First-principles data

Tl2Ba2Bi2Mg11F34 [P-1], temperature: 300; r2SCAN; κ_lat along the highest-conductivity axis (T = 300 K, r²SCAN): 1.31 W/(m K); isotope-pure κ_ph at room temperature, averaged over directions (BTE, r2SCAN): 1.23 W/(m K); 4ph scattering rate Γ_4ph normalised by the total rate for heat-carrying modes at room temperature (BTE with r2SCAN force constants): 12.7 %; phonon mean-free-path at a normalised accumulated thermal conductivity of 0.5 at room temperature (Peierls–Boltzmann equation, r²SCAN): 14.5 nm; aa component of the lattice thermal conductivity tensor at room temperature (BTE with r2SCAN force constants): 1.21 W/(m K); b-axis lattice thermal conductivity at room temperature from the Boltzmann transport equation with r2SCAN: 1.29 W/(m K)